Simulation summary

* intermetallic Co3Ir (30-31) surface in P63/mmc: r2SCAN E_surf 2.5 J/m2
* In7Cl9 (indium chloride) in Pa-3, (110) surface plane: r2SCAN+rVV10 E_surf 0.3 J/m2
* ScRhTe (scandium rhodium telluride) in P63mc, (10-10) surface plane: r2SCAN E_surf 0.9 J/m2
* MnSi2 in P4/mmm, (102) surface: r2SCAN E_surf 1.8 J/m2
* SrLuGa3S7 (strontium lutetium gallium sulfide) in P31c, (2-1-12) surface plane: r2SCAN+rVV10 (remark: perhaps lowered by a distortion) E_surf 0.6 J/m2
* Cr2VBO6 in Pna21, (001) surface: r2SCAN E_surf 1.6 J/m2
* (NH4)3LiSn4F12 in P1, (11-1) surface: r2SCAN E_surf 0.1 J/m2
* HfAl2Ge (hafnium aluminum germanide) in I4/mmm, (110) surface plane: r2SCAN E_surf 1.3 J/m2
* Y2BiO in P4/nmm, (110) surface: r2SCAN E_surf 0.9 J/m2
* CuAl3PN5 (10-3) surface in P21: r2SCAN+rVV10 E_surf 2.2 J/m2
* Zr2InC (zirconium indium carbide) in Cmcm, (061) surface plane: r2SCAN E_surf 1.5 J/m2
* PtRhO4 (platinum rhodium oxide) in P2/m, (101) surface plane: r2SCAN E_surf 1.4 J/m2
* Na3BN2 (001) surface in P21/c: r2SCAN E_surf 0.6 J/m2
* LuAl3Te6 (lutetium aluminum telluride) in P-31c, (3-1-21) surface plane: r2SCAN+rVV10 E_surf 0.3 J/m2
* SrLaMgSbO6 (010) surface in P21: r2SCAN E_surf 1.5 J/m2
* PrNiGe2 in Cmcm, (110) surface, no spin: r2SCAN E_surf 1.2 J/m2
* B4As3S4 (0001) surface in P-3: r2SCAN+rVV10 E_surf 0.1 J/m2
* LiPb3SiSe4Br3 (10-10) surface in P3m1: r2SCAN E_surf 0.1 J/m2
* γ-dimagnesium silicate (310) surface: r2SCAN E_surf 1.8 J/m2
* Ge3Si in P3m1, (20-21) surface: r2SCAN+rVV10 (remark: may be polar) E_surf 1.3 J/m2
* CsCa2NH2 (0001) surface in P-3m1: r2SCAN+rVV10 (remark: may be polar) E_surf 1.2 J/m2
* Ir2Si (iridium silicide) in Fm-3m, (110) surface plane: r2SCAN E_surf 2.2 J/m2
* Cs2La4Th2Ge5Se7 in P1, (001) surface: PBEsol E_surf 0.2 J/m2
* Ni3IrN (nickel iridium nitride) in Pm-3m, (310) surface plane: r2SCAN E_surf 2.0 J/m2